{"compound": "amorphous SiO2 with 4.1 OH per nm²", "system": "etch step (*O)2SiF2 + PF3(g) → (*O)SiF3 + *OPF2 (PF3 breaking the Si-O back bond; once the site has reacted with 1 HF), at the Si that starts bonded to F at 1.57, F at 1.58, O at 1.60 and O at 1.61 Å, whose 1.61 Å bond breaks, 1.45 nm² cell", "method": "r2SCAN+rVV10", "remark": "one patch of a glass that a learned potential made; one site of one small amorphous model; the surface is metastable, as it has a lower form", "change in the cell's outward dipole (with the products adsorbed, from the surface before the step) [e Å]": -0.07}
{"compound": "Ge(100)-(2×1) surface with one OH and one H per dimer (all OH on the same side of the dimer row)", "system": "etch step (*Ge)2(*GeH)Ge(OH) + HCl(g) → (*Ge)2(*GeH)GeCl + H2O(g) (HCl replacing OH), at the Ge that starts bonded to O at 1.80, Ge at 2.44, Ge at 2.45 and Ge at 2.52 Å, whose 1.80 Å bond breaks, 1.28 nm² cell", "method": "r2SCAN+rVV10", "remark": "the saddle covers only a later part of the step", "change in the cell's outward dipole (at the transition state, from the surface before the step) [e Å]": 0.01, "Hirshfeld charge of the reacting Ge atom (at the transition state) [e]": 0.17, "Hirshfeld charge of the reacting O atom (at the transition state) [e]": -0.23, "Hirshfeld charge of the reacting Cl atom (at the transition state) [e]": -0.20, "Hirshfeld charge of the reacting H atom (at the transition state) [e]": 0.14}
{"compound": "β-Si3N4(0001) with 6.0 OH and 6.0 NH per nm²", "system": "etch step (*N)2(*NH)Si(OH) + HF(g) → (*N)2(*NH)SiF + H2O(g) (HF replacing OH, with a neighbouring group of the surface as the proton's relay), 1.50 nm² cell", "method": "r2SCAN+rVV10", "remark": "the saddle covers only a later part of the step; the surface is metastable, as it has a lower form", "change in the cell's outward dipole (at the transition state, from the surface before the step) [e Å]": 0.14}
{"compound": "Si(100)-(2×1):Cl with one Cl per dimer atom", "system": "etch step (*Si)2(*SiCl)SnCl + HCl(g) → (*Si)2SnCl2 + *SiHCl (HCl breaking the Sn-Si dimer bond; Sn in place of the reacting Si atom), 1.18 nm² slab model", "method": "r2SCAN+rVV10", "change in the cell's outward dipole (at the transition state, from the surface before the step) [e Å]": -0.13, "Hirshfeld charge of the reacting Sn atom (at the transition state) [e]": 0.32, "Hirshfeld charge of the reacting Si atom (at the transition state) [e]": 0.12, "Hirshfeld charge of the reacting Cl atom (at the transition state) [e]": -0.18, "Hirshfeld charge of the reacting H atom (at the transition state) [e]": -0.04, "change in the cell's outward dipole (with the products adsorbed, from the surface before the step) [e Å]": -0.04}
{"compound": "slab of Si0.5Ge0.5(100) with OH and H bonded to the Si and Ge atoms of each dimer, respectively, on alternating sides of the row", "system": "etch step (*Ge)2(*GeH)Si(OH) + HF(g) → (*Ge)2(*GeH)SiF + H2O(g) (HF replacing OH), Si site with initial bond lengths Si-O 1.66 Å and Si-Ge 2.39, 2.39, 2.46 Å, breaking the 1.66 Å bond, 1.22 nm² cell", "method": "r2SCAN+rVV10", "remark": "one random arrangement of the alloy", "change in the cell's outward dipole (at the transition state, from the surface before the step) [e Å]": 0.12, "Hirshfeld charge of the reacting Si atom (at the transition state) [e]": 0.18, "Hirshfeld charge of the reacting O atom (at the transition state) [e]": -0.16, "Hirshfeld charge of the reacting F atom (at the transition state) [e]": -0.25, "Hirshfeld charge of the reacting H atom (at the transition state) [e]": 0.14, "change in the cell's outward dipole (after the step, with any gaseous product gone, from the surface before the step) [e Å]": -0.16}